Calculations on trigonal Np(HPO3)2 in P-3m1 with r2SCAN+rVV10 yield a saturation magnetization of 0.24 T. Calculations on AlAs/In0.5625Al0.4375P on AlP0.6875Sb0.3125(001) with HSE06 with spin–orbit coupling yield a conduction band offset (In0.5625Al0.4375P relative to AlAs) of 0.116 eV. With DFT (r2SCAN), we obtain for the Vac_Hf⁰ defect in rhombohedral Ca2Hf7O16 in R-3 (at (0.0, 0.37, 0.89), Wyckoff 18f, μ_Hf at the Hf-rich limit) an unrelaxed defect formation energy of 18.34 eV and a net magnetic moment change Δμ of 2 μ_B. With DFT (r2SCAN), we obtain for orthorhombic La2Ru4IrB4 in Fmmm an electric field gradient Vzz at Ir of 21.0 ×10²¹ V/m² and an Ir quadrupolar asymmetry parameter ηQ of 0.94.